First-principles data

crystal  space group  theory  unscreened Drude plasma energy [eV]  lowest principal unscreened plasma frequency [eV]  lowest plasmon energy [eV]  percentage of solar radiation absorbed by an opaque slab [%]  luminous transmittance of a 10 nm thick film [%]  spectral width of the hyperbolic regime [eV]
Co2Ga3IrZr3  P-62m, No. 189  r2SCAN meta-GGA  2.74  2.33  17.25  48  16  0.00